Computed values

Within r²SCAN ΔSCF on r²SCAN+rVV10 geometries, a surface Al atom (bonded to 3 O, and to Cl of the adsorbate; 0.5 Å above the adsorbate-free surface's top heavy atom) beside the adsorbed product of the step BCl3 → BCl2* + Cl* on bare alpha-Al2O3 (0001) (surface concentration Γ = 0.73 nm⁻²) (remark: its lab check passed, but had no case like this; its calibration, in a metal, may not carry over; the product may have lower forms) is found to have a core-level Al 2p3/2 binding energy (from the vacuum level of the adsorbate-free surface, calibrated to one measured line) of 78.09 eV. Within HSE06 ΔSCF on r²SCAN+rVV10 geometries, a surface Al atom (bonded to F and 3 N; 1.7 Å below the adsorbate-free surface's top heavy atom) beside reacted SiH2Cl2 (split into ClH2Si (on Al and F) and Cl (on Al)) on AlN(0001), with three F for every four top Al atoms (coverage 1.00 per nm²) (remark: its lab check passed, but had no case like this; the slab has an unscreened polarization field; the slab's own field lowers the top's lines by roughly 0.55 eV against the substrate's; its calibration, in a metal, may not carry over; other products may be lower) is found to have a core-level Al 2p3/2 binding energy (from the vacuum level of the adsorbate-free surface, calibrated to one measured line) of 79.75 eV.